Simulation summary

r2SCAN+rVV10 gives amorphous Se₀.₉₂Sb₀.₀₈ (remark: a learned potential made the glass; its conductivities tend to be high) a Cahill–Pohl κ_min at 300 K of 0.22 W/mK, a glass-limit thermal conductivity from Cahill's formula for T ≫ ΘD of 0.22 W/mK, a longitudinal sound speed cL of 1.95 km s⁻¹ and a transverse sound velocity of 1.03 km s⁻¹.
r2SCAN+rVV10 gives amorphous Al75Te25 oxide (remark: a learned potential made the glass) a Cahill–Pohl κ_min at 300 K of 1.1 W/mK, a glass-limit thermal conductivity from Cahill's formula for T ≫ ΘD of 1.3 W/mK, a longitudinal sound speed cL of 5.78 km s⁻¹ and a transverse sound velocity of 3.28 km s⁻¹.
r2SCAN+rVV10 gives amorphous Sb₀.₅₄Te₀.₃₃Ge₀.₁₃ (remark: a learned potential made the glass; its conductivities tend to be high) a Cahill–Pohl κ_min at 300 K of 0.28 W/mK, a glass-limit thermal conductivity from Cahill's formula for T ≫ ΘD of 0.29 W/mK, a longitudinal sound speed cL of 2.51 km s⁻¹ and a transverse sound velocity of 1.39 km s⁻¹.
r2SCAN+rVV10 gives amorphous Sn₀.₆₂In₀.₂₁Ga₀.₁₇Ox (remark: a learned potential made the glass) a Cahill–Pohl κ_min at 300 K of 1.0 W/mK, a glass-limit thermal conductivity from Cahill's formula for T ≫ ΘD of 1.1 W/mK, a longitudinal sound speed cL of 5.43 km s⁻¹ and a transverse sound velocity of 2.82 km s⁻¹.
r2SCAN+rVV10 predicts that amorphous silicon strontium aluminum oxynitride (Sr/(Si+Sr+Al) = 0.35, Al/(Si+Sr+Al) = 0.08, N/(N+O) = 0.36) (remark: a learned potential made the glass) has a Cahill–Pohl κ_min at 300 K of 1.0 W/mK, a glass-limit thermal conductivity from Cahill's formula for T ≫ ΘD of 1.2 W/mK, a longitudinal sound speed cL of 5.82 km s⁻¹ and a transverse sound velocity of 3.21 km s⁻¹.
r2SCAN+rVV10 predicts that amorphous zirconium lanthanum hafnium oxynitride (La/(Zr+La+Hf) = 0.36, Hf/(Zr+La+Hf) = 0.27, N/(N+O) = 0.1) (remark: a learned potential made the glass) has a Cahill–Pohl κ_min at 300 K of 0.84 W/mK, a glass-limit thermal conductivity from Cahill's formula for T ≫ ΘD of 0.93 W/mK, a longitudinal sound speed cL of 4.88 km s⁻¹ and a transverse sound velocity of 2.49 km s⁻¹.
r2SCAN+rVV10 predicts that amorphous Y49Zr30Hf21 oxide (remark: a learned potential made the glass) has a Cahill–Pohl κ_min at 300 K of 0.95 W/mK, a glass-limit thermal conductivity from Cahill's formula for T ≫ ΘD of 1.1 W/mK, a longitudinal sound speed cL of 5.35 km s⁻¹ and a transverse sound velocity of 2.79 km s⁻¹.
r2SCAN+rVV10 predicts that amorphous In67Sn33 oxide (remark: a learned potential made the glass) has a Cahill–Pohl κ_min at 300 K of 0.91 W/mK, a glass-limit thermal conductivity from Cahill's formula for T ≫ ΘD of 1.0 W/mK, a longitudinal sound speed cL of 5.11 km s⁻¹ and a transverse sound velocity of 2.54 km s⁻¹.